{"compound": "calcium carbonate-IIIb", "method": "r2SCAN", "electron density of states mass [m_e]": 4.1, "effective density of conduction states at 300 K [per cm³]": 2.1e+20, "distance to the next conduction band [eV]": 0.03, "hole mass [m_e]": 3.0, "hole density of states mass [m_e]": 5.1, "effective density of valence states at 300 K [per cm³]": 2.9e+20}
{"compound": "Cs2 H5 Hg1 Rb1", "space_group": "I4/mcm", "method": "r2SCAN", "electron density of states mass [m_e]": 0.51, "effective density of conduction states at 300 K [per cm³]": 9.2e+18, "distance to the next conduction band [eV]": 0.19, "hole mass [m_e]": 1.0, "hole density of states mass [m_e]": 1.0, "effective density of valence states at 300 K [per cm³]": 2.6e+19}
{"compound": "B1 Ca1 O5 Ta1", "space_group": "C2/c", "method": "r2SCAN", "electron density of states mass [m_e]": 1.8, "effective density of conduction states at 300 K [per cm³]": 6.2e+19, "distance to the next conduction band [eV]": 0.58, "hole mass [m_e]": 3.3, "hole density of states mass [m_e]": 5.1, "effective density of valence states at 300 K [per cm³]": 2.9e+20}
{"compound": "C22H20B2F8N4", "space_group": "P-1", "method": "r2SCAN+rVV10", "electron density of states mass [m_e]": 3.2, "effective density of conduction states at 300 K [per cm³]": 1.4e+20, "distance to the next conduction band [eV]": 0.10, "hole mass [m_e]": 2.7, "hole density of states mass [m_e]": 5.0, "effective density of valence states at 300 K [per cm³]": 2.8e+20}
{"compound": "Pr4O4(AsO4)Br", "space_group": "P42/m", "method": "r2SCAN", "electron density of states mass [m_e]": 0.47, "effective density of conduction states at 300 K [per cm³]": 8.1e+18, "distance to the next conduction band [eV]": 0.36, "hole mass [m_e]": 4.9, "hole density of states mass [m_e]": 12, "effective density of valence states at 300 K [per cm³]": 1e+21}
{"compound": "Gd1 Li1 S2", "space_group": "I41/amd", "method": "r2SCAN", "electron density of states mass [m_e]": 1.9, "effective density of conduction states at 300 K [per cm³]": 6.8e+19, "distance to the next conduction band of its spin [eV]": 0.00, "hole mass [m_e]": 1.1, "hole density of states mass [m_e]": 1.6, "effective density of valence states at 300 K [per cm³]": 5e+19}
{"compound": "Ba1 Cl6 Li1 Tm1", "space_group": "P-31c", "method": "r2SCAN+rVV10", "electron density of states mass [m_e]": 7.4, "effective density of conduction states at 300 K [per cm³]": 5e+20, "distance to the next conduction band [eV]": 0.00, "hole mass [m_e]": 8.2, "hole density of states mass [m_e]": 17, "effective density of valence states at 300 K [per cm³]": 1.8e+21}
{"compound": "glaserite-type tripotassium sodium diselenate", "space_group": "P-3m1", "method": "r2SCAN", "electron density of states mass [m_e]": 0.57, "effective density of conduction states at 300 K [per cm³]": 1.1e+19, "distance to the next conduction band [eV]": 1.14, "hole mass [m_e]": 7.7, "hole density of states mass [m_e]": 21, "effective density of valence states at 300 K [per cm³]": 2.4e+21}
{"compound": "Al1 Ba2 Nd1 O5", "space_group": "P21", "method": "r2SCAN", "electron density of states mass [m_e]": 0.55, "effective density of conduction states at 300 K [per cm³]": 1e+19, "distance to the next conduction band [eV]": 0.33, "hole mass [m_e]": 11, "hole density of states mass [m_e]": 12, "effective density of valence states at 300 K [per cm³]": 1.1e+21}
{"compound": "Br1 Cl2 Cu2 Tl1", "space_group": "P21/m", "method": "r2SCAN+rVV10", "electron density of states mass [m_e]": 0.61, "effective density of conduction states at 300 K [per cm³]": 1.2e+19, "distance to the next conduction band [eV]": 1.20, "hole mass [m_e]": 6.1, "hole density of states mass [m_e]": 7.5, "effective density of valence states at 300 K [per cm³]": 5.2e+20}
{"compound": "K1 Mg2 N4 Re1", "space_group": "Pmn21", "method": "r2SCAN", "electron density of states mass [m_e]": 3.3, "effective density of conduction states at 300 K [per cm³]": 1.5e+20, "distance to the next conduction band [eV]": 0.00, "hole mass [m_e]": 4.0, "hole density of states mass [m_e]": 4.0, "effective density of valence states at 300 K [per cm³]": 2e+20}
{"compound": "C6H12CuN2O4", "space_group": "P21/c", "method": "r2SCAN+rVV10", "electron density of states mass [m_e]": 19, "effective density of conduction states at 300 K [per cm³]": 2.1e+21, "distance to the next conduction band of its spin [eV]": 2.45, "hole mass [m_e]": 15, "hole density of states mass [m_e]": 13, "effective density of valence states at 300 K [per cm³]": 1.2e+21}
{"compound": "BaP4O11", "space_group": "P21/c", "method": "r2SCAN", "electron density of states mass [m_e]": 0.60, "effective density of conduction states at 300 K [per cm³]": 1.2e+19, "distance to the next conduction band [eV]": 0.67, "hole mass [m_e]": 15, "hole density of states mass [m_e]": 12, "effective density of valence states at 300 K [per cm³]": 1.1e+21}
{"compound": "Co1 F6 Mg1", "space_group": "R-3", "method": "r2SCAN+U", "electron density of states mass [m_e]": 26, "effective density of conduction states at 300 K [per cm³]": 3.4e+21, "distance to the next conduction band of its spin [eV]": 0.41, "hole mass [m_e]": 11, "hole density of states mass [m_e]": 14, "effective density of valence states at 300 K [per cm³]": 1.3e+21}
{"compound": "Cl6 K2 Na1 Sm1", "space_group": "P21/c", "method": "r2SCAN+rVV10", "electron density of states mass [m_e]": 11, "effective density of conduction states at 300 K [per cm³]": 9.3e+20, "distance to the next conduction band [eV]": 0.00, "hole mass [m_e]": 11, "hole density of states mass [m_e]": 11, "effective density of valence states at 300 K [per cm³]": 9.2e+20}
{"compound": "Br1 Cl2 Pu1", "space_group": "Cc", "method": "r2SCAN+rVV10", "electron density of states mass [m_e]": 5.5, "effective density of conduction states at 300 K [per cm³]": 3.2e+20, "distance to the next conduction band of its spin [eV]": 0.02, "distance to the conduction bottom of the other spin [eV]": 1.67, "hole density of states mass [m_e]": 24, "effective density of valence states at 300 K [per cm³]": 3e+21}